With transition-state theory on r²SCAN+rVV10, we obtain for the reaction O-H* + Ru(EtCp)(NC4H4) → O-Ru(NC4H4)* + EtCpH (Ru(EtCp)(NC4H4) = (ethylcyclopentadienyl)(pyrrolyl)ruthenium) on amorphous Al2O3 with 7.2 OH per 100 Å² of surface (at a gas pressure of 10 Pa, in a 1.11 nm² simulation cell) (remark: this method missed its lab check on sticking probabilities; a lower path may exist; an upper limit; one patch of a glass that a learned potential made; the slab has a lower form; with estimated vibrations) a log10 of the net rate per site in s⁻¹, ignoring competing reactions (150 °C) of -21.9, a log10 of the net rate per site in s⁻¹, ignoring competing reactions (250 °C) of -14.4, a log10 of the net rate per site in s⁻¹, ignoring competing reactions (350 °C) of -9.6 and a log10 of the net rate per site in s⁻¹, ignoring competing reactions (450 °C) of -7.7.
With transition-state theory on HSE06-D3(BJ)//r²SCAN+rVV10, we obtain for the reaction O-H* + Hf(NO3)4 → O-Hf(NO3)3* + HNO3 at a full inhibitor layer of bis(dimethylamino)dimethylsilane (bound by SiMe2(NMe2)2 + H* → SiC4H12N* + C2H7N; 2.1 per nm²), less one molecule per cell, on amorphous SiO2 with 4.1 OH per 100 Å² of surface (at a gas pressure of 10 Pa, in a 1.45 nm² simulation cell) (remark: not checked against measurements; one patch of a glass that a learned potential made; the reference layer relaxed to a lower form; the slab has a lower form; with estimated vibrations) a log10 of the net rate per site in s⁻¹, ignoring competing reactions (150 °C) of 2.7, a log10 of the net rate per site in s⁻¹, ignoring competing reactions (250 °C) of 1.7 and a log10 of the net rate per site in s⁻¹, ignoring competing reactions (350 °C) of 1.0.